{"formula": "IrSnAs", "sg": "Pmn21", "xc": "r²SCAN+rVV10", "theoretical energy gap [eV]": 0.00}
{"formula": "CuMg2I2Br3", "sg": "P21/m, #11", "xc": "HSE06", "theoretical energy gap [eV]": 3.35}
{"formula": "OsOF4", "sg": "P212121, #19", "xc": "HSE06", "theoretical energy gap [eV]": 2.51}
{"formula": "Bi2MgTiO6", "sg": "R3, #146", "xc": "HSE06", "theoretical energy gap [eV]": 4.17}